{"formula": "C2H5 adsorbed on Ir(211)", "xc": "rev-vdW-DF2", "net atoms-in-molecules (AIM) charge of the adsorbate [e]": -0.10, "adsorption-induced work function change at a coverage of one adsorbate per 1.09 nm² [eV]": -0.48, "highest unscaled harmonic adsorbate frequency ω_max [cm^-1]": 3014}
{"formula": "RhH(CO)2/Rh(111) adsorption system", "xc": "rev-vdW-DF2", "net atoms-in-molecules (AIM) charge of the adsorbate [e]": -0.44, "adsorption-induced work function change at a coverage of one adsorbate per 1.01 nm² [eV]": 0.10, "highest unscaled harmonic adsorbate frequency ω_max [cm^-1]": 1793}
{"formula": "MgCp2 adsorbed on bare NiSi(010), in the setting Pnma, whose b is the shortest axis", "case": "coverage 0.89 per nm², intact", "xc": "r²SCAN+rVV10", "remark": "partly dissociated, with a bond stretched by over 18%; the thin slab distorts; the surface is metastable, as it has a lower form; at best metastable, as a reacted form is lower in r2SCAN+rVV10", "net QTAIM charge of the adsorbate [e]": 0.09, "ΔΦ_ads [eV]": -0.60}
{"formula": "HfCp(NMe2)3 adsorbed on Si(100)-(2×1), with one OH and one H on each dimer, and every OH on the same side of the row", "case": "coverage 0.85 per nm², intact", "xc": "r²SCAN+rVV10", "net QTAIM charge of the adsorbate [e]": 0.10, "ΔE_vac on adsorption [eV]": -0.78}
{"formula": "Mo((CH3)3CN)2(CH3)Cl adsorbed on Mo(110)", "xc": "rev-vdW-DF2", "remark": "a ligand is bound by another atom than usual", "net atoms-in-molecules (AIM) charge of the adsorbate [e]": -2.36, "adsorption-induced work function change at a coverage of one adsorbate per 1.75 nm² [eV]": -1.20, "highest unscaled harmonic adsorbate frequency ω_max [cm^-1]": 3015}
{"formula": "Hf(N(CH3)2)4(NH) adsorbed on Hf/N-terminated HfN(100)", "xc": "rev-vdW-DF2", "remark": "the program warned about an electronic state", "net atoms-in-molecules (AIM) charge of the adsorbate [e]": -1.50, "adsorption-induced work function change at a coverage of one adsorbate per 1.54 nm² [eV]": 0.03, "highest unscaled harmonic adsorbate frequency ω_max [cm^-1]": 3397}
{"formula": "MoCl5 adsorbed on diamond(100)-(2×1), with one H on each dimer atom", "case": "coverage 0.99 per nm², intact", "xc": "r²SCAN+rVV10", "remark": "the gap nearly closes, so it's sensitive to the cell and method", "net QTAIM charge of the adsorbate [e]": -0.33, "ΔE_vac on adsorption [eV]": 1.14, "modulus of the adsorbate's Hirshfeld-projected spin magnetic moment [μB]": 1.35}
{"formula": "SiCl4 on hydroxylated h-La2O3(0001) (10.0 OH/nm²)", "case": "coverage 0.83 per nm², intact", "xc": "r²SCAN+rVV10", "remark": "one of several forms of this termination; the surface is metastable, as it has a lower form; at best metastable, as a reacted form is lower in r2SCAN+rVV10; a bond of the surface opens", "net QTAIM charge of the adsorbate [e]": -0.05, "ΔE_vac on adsorption [eV]": 1.24}
{"formula": "MeOH adsorbed on fluorinated monoclinic HfO2(-111), with 18.3 F per nm²", "case": "coverage 0.76 per nm², intact", "xc": "r²SCAN+rVV10", "remark": "the surface is metastable, as it has a lower form; a bond of the surface opens", "net QTAIM charge of the adsorbate [e]": 0.09, "ΔE_vac on adsorption [eV]": -0.48}
{"formula": "pyridine adsorbed on bare β-Ga2O3(010)", "case": "coverage 0.73 per nm², intact", "xc": "r²SCAN+rVV10", "remark": "the surface is metastable, as it has a lower form", "net QTAIM charge of the adsorbate [e]": 0.17, "ΔE_vac on adsorption [eV]": -1.27}
{"formula": "CH2CHC on the Al-terminated (110) surface of Al3Ti", "xc": "rev-vdW-DF2", "net atoms-in-molecules (AIM) charge of the adsorbate [e]": -2.24, "adsorption-induced work function change at a coverage of one adsorbate per 1.4 nm² [eV]": -0.12, "highest unscaled harmonic adsorbate frequency ω_max [cm^-1]": 3018}
{"formula": "Ti(CH3NCH2)(N(CH3)2)2Cp adsorbed on Si-terminated C54-TiSi2(111)", "xc": "rev-vdW-DF2", "net atoms-in-molecules (AIM) charge of the adsorbate [e]": -0.69, "adsorption-induced work function change at a coverage of one adsorbate per 1.82 nm² [eV]": -1.16, "highest unscaled harmonic adsorbate frequency ω_max [cm^-1]": 3148}
{"formula": "GeH2 adsorbed on hydroxylated α-Al2O3(0001) with 15.3 × 10¹⁴ bridging OH per cm²", "case": "coverage 0.73 per nm², intact", "xc": "r²SCAN+rVV10", "net QTAIM charge of the adsorbate [e]": -0.05, "ΔE_vac on adsorption [eV]": 0.60}
{"formula": "TaNBr2_ad on N-term. ε-TaN(10-11)", "xc": "rev-vdW-DF2", "net atoms-in-molecules (AIM) charge of the adsorbate [e]": -0.96, "adsorption-induced work function change at a coverage of one adsorbate per 1.12 nm² [eV]": 0.32, "highest unscaled harmonic adsorbate frequency ω_max [cm^-1]": 723}
{"formula": "CH3N(CH3)CHC(CH2)O/Cu(111) adsorption system", "xc": "rev-vdW-DF2", "net atoms-in-molecules (AIM) charge of the adsorbate [e]": -0.36, "adsorption-induced work function change at a coverage of one adsorbate per 0.9 nm² [eV]": -1.08, "highest unscaled harmonic adsorbate frequency ω_max [cm^-1]": 3094}
{"formula": "H2S on the clean TiN(111) surface, Ti-terminated", "case": "coverage 1.08 per nm², intact", "xc": "r²SCAN+rVV10", "remark": "the slab's magnetism is unchecked; the slab's magnetism is probably much exaggerated; at best metastable, as a reacted form is lower in r2SCAN+rVV10", "net QTAIM charge of the adsorbate [e]": -0.53, "ΔΦ_ads [eV]": -0.59, "modulus of the adsorbate's Hirshfeld-projected spin magnetic moment [μB]": 0.02}
{"formula": "O3 adsorbed on amorphous Si2N2O with 1.7 NH2, 3.4 OH and 3.4 NH per nm²", "case": "coverage 0.85 per nm², intact", "xc": "r²SCAN+rVV10", "remark": "the gap nearly closes, so it's sensitive to the cell and method; one small patch, and a learned potential made the glass; the surface is metastable, as it has a lower form; at best metastable, as a reacted form is lower in r2SCAN+rVV10", "net QTAIM charge of the adsorbate [e]": -0.18, "ΔE_vac on adsorption [eV]": 0.14}
{"formula": "cyclo-[CH(Si)CHCHCHCH] on Si-terminated NbSi2(10-12)", "xc": "rev-vdW-DF2", "net atoms-in-molecules (AIM) charge of the adsorbate [e]": -1.05, "adsorption-induced work function change at a coverage of one adsorbate per 1.53 nm² [eV]": -0.48, "highest unscaled harmonic adsorbate frequency ω_max [cm^-1]": 3104}
{"formula": "1,3-dimethylimidazol-2-ylidene adsorbed on bare β-Mo2N(001)", "case": "coverage 0.69 per nm², intact", "xc": "r²SCAN+rVV10", "remark": "the surface is metastable, as it has a lower form", "net QTAIM charge of the adsorbate [e]": -0.65, "ΔΦ_ads [eV]": -0.69}
{"formula": "SiCl2CH3* on ScSi(010) (Sc/Si termination, cell with c < a < b)", "xc": "rev-vdW-DF2", "remark": "the program warned about an electronic state; some starts fell apart, so it may be short-lived", "net atoms-in-molecules (AIM) charge of the adsorbate [e]": -0.89, "adsorption-induced work function change at a coverage of one adsorbate per 1.16 nm² [eV]": 0.41, "highest unscaled harmonic adsorbate frequency ω_max [cm^-1]": 3026}
{"formula": "BuNH2 adsorbed on 4H-SiC(0001), with one OH on each top Si atom", "case": "coverage 1.02 per nm², intact", "xc": "r²SCAN+rVV10", "remark": "an idealized termination", "net QTAIM charge of the adsorbate [e]": 0.10, "ΔE_vac on adsorption [eV]": -0.59}
{"formula": "CFO/Ru(0001) adsorption system", "xc": "rev-vdW-DF2", "remark": "some starts fell apart, so it may be short-lived", "net atoms-in-molecules (AIM) charge of the adsorbate [e]": -0.51, "adsorption-induced work function change at a coverage of one adsorbate per 1.02 nm² [eV]": 0.24, "highest unscaled harmonic adsorbate frequency ω_max [cm^-1]": 1402}
{"formula": "WCl6 bound to hydroxylated monoclinic ZrO2(-111), areal density of bridging OH 4.5/nm²", "case": "coverage 0.75 per nm², intact", "xc": "r²SCAN+rVV10", "remark": "at best metastable, as a reacted form is lower in r2SCAN+rVV10; a bond of the surface opens", "net QTAIM charge of the adsorbate [e]": -0.52, "ΔE_vac on adsorption [eV]": 1.08}
{"formula": "Al(iPr)3 adsorbed on α-cristobalite SiO2(101) with 4.9 single silanols per nm²", "case": "coverage 0.61 per nm², intact", "xc": "r²SCAN+rVV10", "net QTAIM charge of the adsorbate [e]": 0.04, "ΔE_vac on adsorption [eV]": 0.28}
{"formula": "CH3N(C)CH2CH2N(CH3)CH3 on Al/Ni-terminated NiAl(110)", "xc": "rev-vdW-DF2", "net atoms-in-molecules (AIM) charge of the adsorbate [e]": -0.96, "adsorption-induced work function change at a coverage of one adsorbate per 0.94 nm² [eV]": -1.74, "highest unscaled harmonic adsorbate frequency ω_max [cm^-1]": 3026}
{"formula": "Zr(NMe2)4 adsorbed on bare RuAl(110)", "case": "coverage 1.00 per nm², intact", "xc": "r²SCAN+rVV10", "net QTAIM charge of the adsorbate [e]": -0.02, "ΔΦ_ads [eV]": -1.34}
{"formula": "SiMe3Cl adsorbed on Ge(100)-(2×1), with one Cl on each dimer atom", "case": "coverage 0.78 per nm², intact", "xc": "r²SCAN+rVV10", "net QTAIM charge of the adsorbate [e]": 0.01, "ΔE_vac on adsorption [eV]": -0.11}
{"formula": "CH3CCCCH2 on Al/Rh-terminated RhAl(110)", "xc": "rev-vdW-DF2", "net atoms-in-molecules (AIM) charge of the adsorbate [e]": -1.02, "adsorption-induced work function change at a coverage of one adsorbate per 1.01 nm² [eV]": -0.64, "highest unscaled harmonic adsorbate frequency ω_max [cm^-1]": 3105}
{"formula": "EtCp adsorbed on Co(0001)", "xc": "rev-vdW-DF2", "net atoms-in-molecules (AIM) charge of the adsorbate [e]": -0.48, "adsorption-induced work function change at a coverage of one adsorbate per 0.85 nm² [eV]": -1.15, "highest unscaled harmonic adsorbate frequency ω_max [cm^-1]": 3078}
{"formula": "WO(C2H5)Cl3/W(110) adsorption system", "xc": "rev-vdW-DF2", "remark": "some starts fell apart, so it may be short-lived", "net atoms-in-molecules (AIM) charge of the adsorbate [e]": -2.02, "adsorption-induced work function change at a coverage of one adsorbate per 1.14 nm² [eV]": 0.19, "highest unscaled harmonic adsorbate frequency ω_max [cm^-1]": 2997}
{"formula": "Mo(OH) on the Si-terminated (110) surface of Mo3Si", "xc": "rev-vdW-DF2", "net atoms-in-molecules (AIM) charge of the adsorbate [e]": 0.22, "adsorption-induced work function change at a coverage of one adsorbate per 1.35 nm² [eV]": -0.08, "highest unscaled harmonic adsorbate frequency ω_max [cm^-1]": 3695}
{"formula": "GaEt3 adsorbed on a free monolayer of MoS2", "case": "coverage 0.72 per nm², intact", "xc": "r²SCAN+rVV10", "net QTAIM charge of the adsorbate [e]": -0.02, "ΔE_vac on adsorption [eV]": 0.01}